Simulation summary

According to DFT-r2SCAN, cubic Nb2AlMo (space group Fm-3m, no. 225) has a theoretical E_g of 0.0 eV.
At the HSE06@PBE level, Ag2ZnO4 (space group I41/a) shows a theoretical E_g of 2.1 eV.
At the WC level, tetragonal Ti6IrCu (space group I4/mmm, no. 139) shows a theoretical E_g of 0.0 eV.
At the PBEsol+DMFT level, Ni3Au4 (space group I4/mmm) (+2.4% uniaxial strain along [100]) shows a theoretical E_g of 0.0 eV.
At the DFT-HSE06 level, orthorhombic Mo3CAs (space group Cmcm, no. 63) (+0.5% (001) biaxial strain) shows a theoretical E_g of 0.0 eV.
According to DFT-HSE06, beta-stannous sulfide (space group Cmcm, no. 63) ([010] axis strained by +1.6%, remaining dimensions unchanged) has a theoretical E_g of 0.6 eV. When unstrained SnS (orthorhombic, Pnma) is measured, the band gap is 1.08 eV.
According to DFT-HSE06, tetragonal Pt5Li (space group P4/mmm, no. 123) has a theoretical E_g of 0.0 eV.
At the WC level, Pb4Cd2Se3Te3 (space group Cm) (at 1.5 GPa) shows a theoretical E_g of 0.3 eV.